Computed values

Crystal & Symmetry & System & Method & Result \\
\hline
LiMnF4 & P21/c & (001) surface, 13.1 Å film & DFT-HSE06 & electron affinity 4.67 eV \\
Zr3RuO & Cmcm & (110) surface, 9.4 Å film & DFT-PBEsol & density of states within about 0.2 eV of the Fermi level 0.790 states/eV per atom \\